{"compound": "Pb2CrUO6", "space_group": "C2/m, monoclinic", "method": "r²SCAN+U", "electron effective mass m* along a direction tilted 2° from the reciprocal axis a* [m0]": 0.23, "effective electron mass in the b direction [m0]": 0.42, "electron m* at 2° relative to the c axis [m0]": 0.53}
{"compound": "Hf3FePd12", "space_group": "P4/mmm, tetragonal", "method": "r2SCAN", "average QTAIM charge of Hf [e]": 1.84, "average QTAIM charge of Fe [e]": 0.83, "average QTAIM charge of Pd [e]": -0.53}
{"compound": "C6H8NNaO5", "space_group": "Ima2, orthorhombic", "method": "r²SCAN+rVV10", "ρ [g/cm^3]": 1.56}
{"compound": "Ca2ZrSnO6", "space_group": "R3, rhombohedral", "method": "HSE06", "theoretical smallest direct gap [eV]": 6.01, "theoretical band gap in the presence of spin-orbit coupling [eV]": 5.99, "theoretical direct gap E_g,dir with spin-orbit coupling included [eV]": 6.02}
{"compound": "Cs3ScPu2Se6", "space_group": "C2/m, monoclinic", "method": "r²SCAN+rVV10", "electron effective mass m* [m0]": 21.00}
{"compound": "FrPb2Cl5", "space_group": "I4/mcm, tetragonal", "method": "r²SCAN shifted to the HSE06 gap with spin–orbit coupling", "refractive index n (λ → ∞)": 2.03, "high-frequency relative permittivity": 4.13, "refractive index n (λ = 589 nm)": 2.11, "Δn (long-wavelength limit)": 0.070, "birefringence Δn at 589 nm": 0.085, "ν_d": 18}
{"compound": "RbTaS3", "space_group": "P21/m, monoclinic", "method": "r²SCAN+rVV10", "effective electron mass in the b direction [m0]": 0.19, "electron effective mass at 5° from the normal to the ab plane [m0]": 3.3, "electron effective mass at 5° from the a axis [m0]": 8.0}
{"compound": "CuCm2(SO4)2(TeO3)2", "space_group": "P-1, triclinic", "method": "r2SCAN", "distance to the convex hull [meV per atom]": 0.0, "E_coh per atom [eV atom⁻¹]": 4.85, "ρ [g/cm^3]": 6.23, "net magnetisation [μB per formula unit]": 0.00, "spin-orbit-corrected formation energy per atom [eV atom⁻¹]": -1.900}
{"compound": "NaNpSnBr6", "space_group": "P-31c", "method": "r²SCAN+U", "Br 4p electron count per atom (filled states)": 5.4, "Br 4p-band center vs. VBM (occupied states) [eV]": -2.58}
{"compound": "YMgCuP2", "space_group": "P3m1, trigonal", "method": "r2SCAN", "electron effective mass m_n* (density of states) [m0]": 1.3, "CB effective density of states at room temperature [cm⁻³]": 3.8e+19, "gap to the next-higher conduction band [eV]": 1.72, "hole mass [m0]": 0.33, "hole density-of-states effective mass [m0]": 0.65, "effective density of states in the valence band at room temperature [cm⁻³]": 1.3e+19}
{"compound": "SrCa3Rh", "space_group": "Pm, monoclinic", "method": "r2SCAN", "Rh 4d electron count per atom (filled states)": 9.1, "mean energy of the filled rhodium 4d states measured from the Fermi level [eV]": -1.72}
{"compound": "TiFeAs", "space_group": "P-62m, hexagonal", "method": "r2SCAN", "average QTAIM charge of Ti [e]": 1.37, "average QTAIM charge of Fe [e]": -0.01, "average QTAIM charge of As [e]": -1.36}